First-principles data

## monoclinic InGaAlN3 (space group Cc), silicon dopant on a nitrogen site (Si_N) (next to 1 Al, 2 Ga and 1 In), 16.7% Si
DFT-r2SCAN results
a-axis lattice constant: 10.12 angstrom
unit-cell parameter b: 5.877 angstrom
unit-cell parameter c: 5.598 angstrom
mean dopant–neighbour distance over the 4 closest atoms: 2.396 angstrom
relative change in volume per atom: 13.33 %